DFT results

An O atom (bonded to 3 In and 1 Zn; 3.68 Å from the defect) at an O vacancy (charge 0; the missing O was bonded to 1 In, 1 Ga and 1 Zn; nearest metals Ga at 1.5 Å, In at 1.9 Å, Zn at 3.0 Å, Zn at 3.4 Å and Zn at 3.7 Å) in InGaZnO4 (amorphous, low density, 5.24 g/cm³) was studied in LAK on r²SCAN geometries (remark: such values missed their lab check; a learned potential made the glass), where its ¹⁷O NMR quadrupolar coupling parameter C_Q equals 3.37 MHz.